Simulation summary

Q: What does SG4 give for tetragonal GaInAg₂ [P4/mmm, No. 123]?
A: The E_f is 0.00 eV atom⁻¹.

Task: estimate the LDA result for tetragonal TaCs₂OCl₅ [I4mm, No. 107] (remark: doubtful: it includes the strain energy of another functional's geometry).
Answer: E_f -2.10 eV atom⁻¹